Compound	Space group	Method	G [GPa]	Young's modulus E [GPa]
Cu2OCl2	Fddd, #70	r2SCAN	13	36